Calculations on trigonal Sc2Zr3N4 (space group P-3m1) with r2SCAN+rVV10 yield a formation energy from the elements of -1.94 eV atom⁻¹.
Calculations on monoclinic Sr2SbSnP (space group P2_1/m) with PET-MAD-S 1.6 (machine-learned potential) yield a formation energy from the elements of -0.94 eV atom⁻¹.
Calculations on orthorhombic Cu3Zn2Al (space group Cmmm) with HSE yield a formation energy from the elements of -0.17 eV atom⁻¹.
With vdW-DF-C09, we obtain for orthorhombic FeRhNi4 (space group Amm2) (remark: doubtful: it includes the strain energy of another functional's geometry) a formation energy from the elements of -0.03 eV atom⁻¹.
Calculations on hexagonal NbNi2 (space group P6/mmm) with RPA@r2SCAN yield a formation energy from the elements of -0.09 eV atom⁻¹.
Calculations on rhombohedral ordered Ba2Si0.5Ge0.5 (space group R-3m) with PET-OMAD-S (machine-learned potential) yield a formation energy from the elements of -0.39 eV atom⁻¹.
Calculations on cubic ZrNiCuAl (space group F-43m) with RPA@r2SCAN yield a formation energy from the elements of -0.49 eV atom⁻¹.
Calculations on Sr2GeS4 (space group P21/m) with r2SCAN+rVV10 yield a formation energy from the elements of -1.72 eV atom⁻¹.